H at a subsurface interstitial site of Cu(111), H adlayer at 9.9 at./nm² (5 at./cell), most weakly held atom buried at its energetically preferred site 2.15–4.3 Å down, rest of the layer still on the surface by rev-vdW-DF2 -> height of H above the clean surface's top atoms -3.02 Å, distance from H to the nearest Cu 1.80 Å, distance from H to the nearest other H of the layer 4.31 Å, Bader charge of H -0.22 e
subsurface H interstitial at the Ir(211) stepped surface, H adlayer at 9.6 at./nm² (7 at./cell), most weakly held atom buried at its energetically preferred site 2.15–4.3 Å down, rest of the layer still on the surface by rev-vdW-DF2 -> height of H above the clean surface's top atoms -3.70 Å, distance from H to the nearest Ir 1.86 Å, distance from H to the nearest other H of the layer 5.06 Å, Bader charge of H 0.00 e
H at a subsurface interstitial site of Rh(110), areal hydrogen concentration 1.6 nm⁻², lowest-energy configuration with the atom in the first 2.15 Å below the surface by rev-vdW-DF2 -> height of H above the clean surface's top atoms -0.98 Å, distance from H to the nearest Rh 1.78 Å, Bader charge of H -0.06 e
substitutional H on one Si site 2.5 Å below the Si-terminated (112) surface of tetragonal WSi2, H sits at the side of the vacancy, whose formation is included by rev-vdW-DF2 -> height of H above the clean surface's top atoms -3.36 Å, displacement of H from the lattice site 1.07 Å, distance from H to the nearest W 1.87 Å, distance from H to the nearest Si 2.28 Å, Bader charge of H -0.29 e, largest displacement of a host atom 0.90 Å
interstitial hydrogen just below the Al/Ni-terminated (110) surface of NiAl, H coverage 10.0 atoms/nm² (7 per cell), most weakly bound atom at its most stable subsurface site within 2.15 Å of the surface, the rest staying adsorbed by rev-vdW-DF2 -> height of H above the clean surface's top atoms -2.10 Å, distance from H to the nearest Ni 1.60 Å, distance from H to the nearest other H of the layer 3.76 Å, Bader charge of H -0.61 e
one H atom filling a single Co vacancy 3.8 Å beneath the Si-terminated (111) facet of CoSi2, H sits at the side of the vacancy, whose formation is included by rev-vdW-DF2 -> height of H above the clean surface's top atoms -3.69 Å, displacement of H from the lattice site 0.97 Å, distance from H to the nearest Si 1.70 Å, Bader charge of H -0.68 e, largest displacement of a host atom 0.16 Å
single H-for-Si substitution in the terminating Ni/Si plane of NiSi(111), axes b < a < c, H sits at the side of the vacancy, whose formation is included by rev-vdW-DF2 -> height of H above the clean surface's top atoms 0.48 Å, displacement of H from the lattice site 1.93 Å, distance from H to the nearest Ni 1.60 Å, distance from H to the nearest Si 1.66 Å, Bader charge of H -0.48 e, largest displacement of a host atom 0.42 Å
the transition state for diffusion of H into the Al-terminated RuAl(100) surface, 1.4 H atoms/nm², between its most stable site on the surface and that up to 2.15 Å deep by rev-vdW-DF2 -> height of H above the clean surface's top atoms -0.98 Å, distance from H to the nearest Ru 1.61 Å, distance from H to the nearest Al 1.80 Å, Bader charge of H -0.56 e
H at a subsurface interstitial site of Pt(111), 2.1 H/nm², most stable site at a depth of 2.15–4.3 Å by rev-vdW-DF2 -> height of H above the clean surface's top atoms -3.22 Å, distance from H to the nearest Pt 1.79 Å, Bader charge of H 0.05 e